C2H4* on Al/Rh-terminated RhAl(110) by optB88-vdW//rev-vdW-DF2 (remark: the same calculation in rev-vdW-DF2 missed its lab check on binding energies) -> harmonic free energy of adsorption at 10 Pa (200 °C) 0.16 eV, harmonic free energy of adsorption at 10 Pa (300 °C) 0.39 eV, harmonic free energy of adsorption at 10 Pa (400 °C) 0.62 eV
NH2 on Ir(111) with 1.9 preadsorbed MeCp ligands per nm², surface cell area 1.61 nm² by rev-vdW-DF2 -> net Bader charge on the adsorbate -0.25 e, work function change on adsorption -0.22 eV, highest harmonic wavenumber of the adsorbate 3418 cm-1